Crystal, Space group, Theory, Frequency of the lowest Γ-point optical mode (negative values denote imaginary frequencies) [cm⁻¹]
CoAu3Al6, P3m1, GGA-PBEsol, 51.51
AgAuYMg, "F-43m, #216", GGA-PBEsol, 66.61